Computed values

* WLu6O12 (space group R-3): PBE0-1/3 computed band gap 5.79 eV
* PdPtCoSi3 (space group P4mm), at a pressure of 10 GPa: r²SCAN a 2.847 Å, unit cell dimension c 9.102 Å, mass per unit volume 10.01 g/cm^3, average nearest-neighbor distance ⟨dNN⟩ 2.482 Å, shortest Co–X distance (X in the first shell) 2.367 Å, maximum distance from Co to its first-shell neighbors 2.378 Å
* MgZr2Pt9 (space group P4/mmm): r²SCAN a 4.001 Å, unit cell dimension c 11.91 Å, mass per unit volume 17.10 g/cm^3, average nearest-neighbor distance ⟨dNN⟩ 2.803 Å, shortest Zr–X distance (X in the first shell) 2.789 Å, maximum distance from Zr to its first-shell neighbors 2.870 Å
* Al4CoCu2 (space group P4/mmm): GGA-PBEsol bulk modulus B0 132 GPa
* AgEu (space group Pnma): r²SCAN magnetization M 3.68 μB/atom
* CdGa4Sb4Se (space group R3m), -0.8% biaxial strain in the (0001) plane: GGA-PBEsol volume 28.2 A^3/atom
* LiNbO3-type lithium tantalate, uniaxially strained by +2% along [1-100], zero transverse strain: HSE average nearest-neighbor distance ⟨dNN⟩ 1.942 Å, shortest Ta–X distance (X in the first shell) 1.906 Å, maximum distance from Ta to its first-shell neighbors 2.097 Å
* TiB12 (space group Fm-3m): LAK formation enthalpy -0.10 eV atom⁻¹
* Pt3WTi2 (space group P3m1): EAM (force field) volume 16.2 A^3/atom
* InGeS3 (space group C2/m): SOGGA me* 0.30 m0
* Zr2As2Te (space group Immm): PET-OMat-S (machine-learned potential) Voigt–Reuss–Hill shear modulus 36.29 GPa, E_Hill 89.85 GPa, isotropic Poisson ratio (VRH) 0.238, longitudinal sound speed in the polycrystalline material 4.260 km/s, speed of sound (shear waves, polycrystal) 2.499 km/s, elastic-constant Debye temperature TD 277.4 K
* Zn4SSe2Te (space group Pmm2), at 2 GPa: mBJ (remark: doubtful) direction-averaged hole mass mh (harmonic mean) 0.511 m0